Compound  Case  Method  Remark  Activation barrier (from the adsorbed state) [eV]  Transition-state energy (relative to the separated reactants) [eV]  Reverse barrier [eV]
otherwise Cl-covered Si(001)-2×1  reaction Si2H6(g) → Si2H5* + H* (dissociative adsorption) at the two atoms of one dimer (bare Si and bare Si), 2.36 nm² cell  r²SCAN+rVV10  this method missed its lab check on barriers  0.26  -0.44  2.03
amorphous SiO2 surface with an OH density of 4.1 nm⁻²  etch step (*O)2SiF2 + H2O(g) → (*O)SiF2(OH) + *OH (H2O breaking the Si-O back bond; once the site has reacted with 1 HF), Si site with initial d(Si–F) = 1.57, 1.58 Å and d(Si–O) = 1.59, 1.61 Å, 1.45 nm² supercell  ωB97M-V//r²SCAN+rVV10  r2SCAN+rVV10 missed its lab check on barriers; one patch of a glass that a learned potential made; one site of one small amorphous model; the surface is metastable, as it has a lower form  1.33  0.65  0.79